1. Co4Sb12Sn (space group Im-3): PBEsol+DMFT largest lasting moment of a d shell in the paramagnet 0.043 μB, largest instantaneous moment of a d shell 1.328 μB
2. NbSnTiV (space group F-43m): PBEsol+DMFT largest lasting moment of a d shell in the paramagnet 0.382 μB, largest instantaneous moment of a d shell 2.025 μB
3. F4Pd (space group Cmce): PBEsol+DMFT largest lasting moment of a d shell in the paramagnet 0.000 μB, largest instantaneous moment of a d shell 1.031 μB
4. Ag2Cu2O6Te (space group C2/m), (010) facet, 4.4 Å thin film: PBEsol+DMFT (remark: not the ground state) largest lasting moment of a d shell in the paramagnet 0.908 μB, largest instantaneous moment of a d shell 0.970 μB
5. SrLa2RuO6 (space group R-3): PBEsol+DMFT largest lasting moment of a d shell in the paramagnet 1.736 μB, largest instantaneous moment of a d shell 2.088 μB
6. MnNi4Pt4 (space group I4/mmm): PBEsol+DMFT largest lasting moment of a d shell in the paramagnet 3.655 μB, largest instantaneous moment of a d shell 3.808 μB
7. Hf2N4NbZr (space group I-4m2): PBEsol+DMFT largest lasting moment of a d shell in the paramagnet 0.137 μB, largest instantaneous moment of a d shell 1.616 μB, mass enhancement of the quasiparticles 1.063
8. AuMnNiPd (space group I-4m2), substitutional Ga on the Ni site, on 1 of 8 sublattice sites: PBEsol+DMFT largest lasting moment of a d shell in the paramagnet 3.842 μB, largest instantaneous moment of a d shell 3.942 μB